Calculations on Ba2Sr2As2O (I4/mmm) with HSE06 yield a formation energy of -1.8 eV/atom.
Calculations on ZnCd3Te4 (Pmm2) with DD-r2SCANH yield a theoretical band gap of 1.9 eV.